First-principles data

Q: What does r²SCAN-D4//ωB97X-D3(BJ) give for the vapor-phase ligand metathesis of RhF$_{6}$ with In(CH$_{3}$)$_{3}$ giving Rh(CH$_{3}$)F$_{5}$ and In(CH$_{3}$)$_{2}$F (remark: not checked against measurements; DFT didn't confirm the whole path)?
A: The relative enthalpy of the transition state at 298 K, quartet path, step 2/2, versus separated reactants is -225.9 kJ mol⁻¹.

Task: estimate the PBEsol ΔSCF on r²SCAN+rVV10 geometries result for a W atom (in F5W; bonded to 5 F, and to 2 O of the surface) of reacted WF6 (split into F5W (on Al and O) and F (on Al)) on pristine surface of amorphous Al$_{2}$O$_{3}$ (coverage 0.90 per nm²) (remark: its lab check passed, but had no case like this; one small patch, and a learned potential made the glass; its calibration, in a metal, may not carry over; other products may be lower; less sure, as electrons probably drifted into a level that the hole pulls down; functionals disagree widely; less sure for a transition metal in a compound).
Answer: W 4f7/2 BE (vs. E$_{vac}$ of the adsorbate-free surface, one-point calibration to experiment) 42.54 eV

Q: What does r²SCAN+rVV10 give for one Ar atom in amorphous Y2Si2O7 (at one cell's bottleneck, in a ring of 2 Y, 3 Si and 5 O atoms, centred 1.6 Å from the nearest atom of the undisturbed glass, closest contact Ar to O 2.55 Å, at the transition state) (remark: a learned potential made the glass; bonds of the glass change; a lower path may be missing)?
A: The Ar Bader charge is -0.04 e, the max. atomic displ. (host atoms) is 1.29 Å, the deformation energy of the glass is 1.37 eV and the host distortion energy retained after the gas is removed is 0.38 eV.

Q: What does r²SCAN give for the recoil ejection of SiH from the surface of H-terminated Si$_{0.5}$Ge$_{0.5}$(100)-(2×1) (one H per dimer atom) (kick 50° from the outward normal at a random open azimuth to the group SiH as a whole, which has 3 Si-Ge bonds to the surface and whose Si lies 1.47 Å below the highest atom, 1.22 nm² cell at 0 K) (remark: Bader's method divides the host's own bonds unreliably)?
A: The Bader partial charge on the recoil silicon atom before it is kicked is 0.91 e and the average QTAIM charge of the Ge atoms directly bonded to it before the impulse is -0.13 e.

Q: What does DD-PBE0 on HSE06 geometries give for a defect pair of a Ge atom occupying a Si lattice site and an interstitial K atom in alpha-quartz SiO$_{2}$ (charge 0, spin 1/2, about C1 symmetry, nucleus: O with 1 Si at 1.59 Å, 1 Ge at 1.90 Å and 1 K at 2.56 Å, 1.9 Å from the atom with the most spin) (remark: this charge is never the stable one)?
A: The Fermi contact hyperfine coupling a$_{iso}$ of ¹⁷O is -158 MHz, the ¹⁷O anisotropic HFCC A$_{aniso}$ (A∥ = A$_{iso}$ + 2A_aniso) is -25.9 MHz, the e²qQ/h for ¹⁷O is -4.43 MHz and the site spin magnetisation (Voronoi-cell integration) is 0.164 electrons.

Q: What does harmonic transition-state theory on r²SCAN+rVV10//rev-vdW-DF2 give for the reaction Ta(CH3)3Cl2* → Ta(CH2)(CH3)2Cl2* + H* on Si-terminated TaSi2(10-12) precovered with 6.5 I per nm² (1.53 nm² cell) (remark: the same calculation in rev-vdW-DF2 missed its lab check on clean surfaces' barriers; the surface itself rearranges; the layer rearranges into a higher form than its reference, and a lower one may exist; the search may have missed a lower arrangement of the layer; may be too fast, as any rise to the separated fragments isn't counted)?
A: The log10(reaction probability per collision from the gas) at 300 °C, site blocking by the layer ignored is -22.1.

Task: estimate the r²SCAN on HSE06 geometries result for a defect pair of a Mg atom occupying a Zr lattice site and a N atom occupying an O lattice site in monoclinic ZrO$_{2}$ (space group P2$_{1}$/c) (charge +2, spin 1/2, on the O site with 3 Zr at a mean 2.09 Å, about C1 symmetry, nucleus: Mg with 4 O at 1.94 to 2.03 Å and 1 N at 2.03 Å, part of the defect, 2.03 Å from the atom with the most spin) (remark: the isotropic part lacks core polarization).
Answer: ²⁵Mg isotropic hyperfine coupling constant -11.0 MHz and b(²⁵Mg) = (A∥ − a)/2 -1.48 MHz

Task: estimate the HSE06 result for an O vacancy holding one H in amorphous In-Si oxide (In:Si = 5:1) (mean over 5 sites with 4 In around the site) (remark: a learned potential made the glass; not checked against measurements).
Answer: ΔE per H for filling the vacancy from H$_{2}$(g), q = 0 (empty) → +1 (filled), E$_{F}$ = E$_{CBM}$ (negative = favorable) -0.23 eV

Task: estimate the r²SCAN+rVV10 result for the reaction O-InMe(dmp)* + H2O → O-In(OH)(dmp)* + CH4 (co-reactant's ligand exchange; following O-H* + InMe2(dmp) → O-InMe(dmp)* + CH4; the grafted In is bonded to one O and one OH of the surface; dmp = 3-dimethylaminopropyl) on hydroxylated bixbyite In2O3(111), with 3.4 bridging OH per nm² (1.78 nm² cell).
Answer: zero-point vibrational contribution to ΔE$_{ads}$ in the pre-reaction state 0.12 eV and zero-point energy correction to the reaction energy from the separated reactants to the separated products -0.01 eV

Task: estimate the rev-vdW-DF2 result for the band of the Hf-O stretch of OH bonded to Hf (one mode per cell) at the reacting site before the step O-H* + O-Hf(OH)3* → (O)2Hf(OH)2* + H2O (earlier: HfCl4 binds at O-H and loses Cl as HCl, then H2O replaces the grafted group's Cl with OH, releasing HCl (three times)) on hydroxylated m-HfO$_{2}$($\bar{1}$11) with 2.3 terminal and 2.3 bridging OH groups per nm² (1.3 nm² cell) (remark: not checked against measurements).
Answer: absolute IR intensity A per cell (E-field perpendicular to the surface) 3.7 km/mol

Task: estimate the PBEsol ΔSCF on r²SCAN geometries result for a defect pair of an In atom occupying a Zn lattice site and a Zn monovacancy in zinc-blende ZnSe (charge -1, atom: Se with 3 Zn at 2.38 to 2.39 Å, 2.3 Å from the defect) (remark: such values missed their lab check, which had only other elements).
Answer: Se 3d BE shift vs. pristine crystal -1.00 eV

Q: What does r²SCAN give for a perfect crystal of hcp Ru (pulled normal to (21-30) at 0 K with the lateral lattice held and no shear, in its smallest cell, which allows no slip, tension positive)?
A: The σ$_{nn}$(ε = 0%) is 0.0 GPa, the σ$_{nn}$(ε = 3%) is 15.9 GPa, the σ$_{nn}$(ε = 6%) is 27.7 GPa, the σ$_{nn}$(ε = 9%) is 35.9 GPa, the σ$_{nn}$(ε = 12%) is 41.3 GPa and the σ$_{nn}$(ε = 15%) is 44.6 GPa.

Task: estimate the r²SCAN on HSE06 geometries result for a defect pair of a Li atom occupying a Ga lattice site and a Si atom occupying a Ga lattice site in wurtzite GaN (space group P6$_{3}$mc) (charge 0, spin 1/2, about Cs symmetry, nucleus: Ga with 4 N at 1.93 to 1.95 Å, 1.94 Å from the atom with the most spin).
Answer: ⁶⁹Ga quadrupole coupling constant 12.9 MHz and site spin magnetisation (Voronoi-cell integration) -0.005 electrons

Task: estimate the HSE06 on r²SCAN geometries result for an O atom (bonded to 2 In, 1 Ga and 1 Zn; 3.70 Å from the defect) at interstitial H (charge +1; as a hydroxyl; nearest metals Ga at 2.5 Å, In at 2.6 Å, In at 2.6 Å, In at 2.8 Å and Zn at 3.2 Å) in amorphous mixed oxide of indium, gallium and zinc in the atomic proportions 2:3:1 (remark: such values missed their lab check; a learned potential made the glass; includes a lasting rearrangement of the glass).
Answer: ¹⁷O quadrupole coupling constant (C_Q) 2.27 MHz

Q: What does optB88-vdW//rev-vdW-DF2 give for Hdmap adsorbed on Al-terminated NiAl(100) (Hdmap: 1-dimethylamino-2-propanol) (remark: the same calculation in rev-vdW-DF2 missed its lab check on binding energies)?
A: The ΔG$_{ads}$ (harmonic approximation, 200 °C, 10 Pa) is -0.24 eV, the ΔG$_{ads}$ (harmonic approximation, 300 °C, 10 Pa) is 0.05 eV and the ΔG$_{ads}$ (harmonic approximation, 400 °C, 10 Pa) is 0.34 eV.

Task: estimate the harmonic transition-state theory on r²SCAN+rVV10//rev-vdW-DF2 result for the reaction SiHI3* → SiI3* + H* on Co/Si-terminated CoSi2(110) (remark: the same calculation in rev-vdW-DF2 missed its lab check on barriers; it probably has a faster way to split; the saddle is mainly another motion than the bond's breaking).
Answer: log₁₀ of the forward rate constant k$_{f}$ (s⁻¹) at 200 °C 9.2, log₁₀ of the forward rate constant k$_{f}$ (s⁻¹) at 300 °C 9.8, log₁₀ of the forward rate constant k$_{f}$ (s⁻¹) at 400 °C 10.2, log10 of the reverse rate constant in s⁻¹ at 300 °C, per site at unit coverages -1.3 and log10 of the reaction probability per incident gas molecule at 300 °C 0.0

Q: What does HSE06 give for a K atom occupying a Ga lattice site in β-Ga$_{2}$O$_{3}$ (space group C2/m) (charge +2, spin 2, on the Ga site with 4 O at a mean 1.84 Å, about C1 symmetry, nucleus: Ga with 6 O at 1.87 to 2.10 Å, 5.26 Å from the atom with the most spin) (remark: a lower, rearranged state exists; the ground state is unsure; the isotropic part lacks core polarization)?
A: The smallest-magnitude principal value of the ⁶⁹Ga hyperfine tensor is -25.2 MHz, the intermediate-magnitude principal value of the ⁶⁹Ga hyperfine tensor is -25.9 MHz and the largest-magnitude principal value of the ⁶⁹Ga hyperfine tensor is -26.2 MHz.

Q: What does r²SCAN give for a Zn atom (neighbours O at 1.92, 1.99 and 2.00 Å; H at 1.78 Å; nearest metal In at 2.90 Å; 1.78 Å from the defect) at interstitial H (charge -1; as H on metal; nearest metals Zn at 1.8 Å, In at 1.9 Å, Ga at 2.9 Å, Zn at 2.9 Å and In at 3.1 Å) in amorphous mixed oxide of indium, gallium and zinc in the atomic proportions 1:4:1 (remark: not checked against measurements; a learned potential made the glass; usually not the lowest form at this charge; without the cell's charged background, about 0.2 eV higher per unit of positive charge; with the core hole its sign may differ)?
A: The initial-state contribution to the Zn 1s binding energy shift from the average over Zn atoms in the defect-free film is 0.33 eV and the ΔE$_{B}$(Zn 1s, initial state) with respect to the same site in the defect-free cell is 0.05 eV.

Q: What does r²SCAN ΔSCF on r²SCAN+rVV10 geometries give for a Cl atom (bonded to W, and to Ti of the surface; Cl-W 2.41 Å, Cl-surface Ti 2.43 Å; one of 2 alike) of intact adsorbed WOCl4 on bare TiN(100) surface (coverage 0.86 per nm²) (remark: its lab check passed, but had no case like this)?
A: The BE(Cl 2p3/2) relative to the Fermi edge with single-line experimental calibration is 199.33 eV.

Q: What does PBE0-D3(BJ)/SMD//B3LYP-D4 give for the aqueous cleavage of the Si-C bond of SiF3-C≡CH (a cluster model of a low-k film, as made or after a plasma) by OH⁻ (3 further explicit waters, etchant at 1 mol/L, associative path) (remark: this method missed its lab check; the change with temperature is unreliable)?
A: The per-bond log10 TST rate (rate in s⁻¹) for 1 M etchant at T = 80 °C is 0.3.

Q: What does HSE06 give for Tc on Al's site in wurtzite AlN (space group P63mc) (charge -2, spin 2, about Cs symmetry, nucleus: Al with 4 N at 1.87 to 1.90 Å, 5.09 Å from the atom with the most spin, mean of 2 alike) (remark: the isotropic part lacks core polarization)?
A: The ²⁷Al principal hyperfine constant A$_{ii}$ (smallest in magnitude) is 3.56 MHz, the intermediate-magnitude principal value of the ²⁷Al hyperfine tensor is 3.66 MHz and the ²⁷Al principal hyperfine constant A$_{ii}$ (largest in magnitude) is 4.63 MHz.

Task: estimate the HSE06-D3(BJ)//r²SCAN+rVV10 with a ωB97M-V cluster correction result for the etch step (*N)3Si(NH2) + HCl(g) → (*N)3SiCl + NH3(g) (HCl replacing NH2) on β-Si$_{3}$N$_{4}$(10$\bar{1}$0) with 4.5 × 10¹⁴ NH$_{2}$/cm² and 4.5 × 10¹⁴ NH/cm² (1.32 nm² cell) (remark: not checked against measurements; a proton is already shared or passed in the adsorbed state).
Answer: energy of adsorption before reaction (negative = favourable) -1.47 eV

Q: What does DD-PBE0 on r²SCAN geometries give for an additional tungsten atom in the amorphous Al$_{3}$O$_{3}$N matrix (Fermi level at mid-gap) (remark: not checked against measurements; a learned potential made the glass; a higher charge may be more stable)?
A: The energetically favored charge state is 3 e.

Q: What does ωB97X-D3(BJ) give for the gas-phase oxidative insertion of Rh(Me-amd)(CO) into H$_{2}$S to form RhH(Me-amd)(SH)(CO) (Me-amd: N,N'-dimethylacetamidinate)?
A: The Hirshfeld charge at the Rh center of the product is 0.36 e.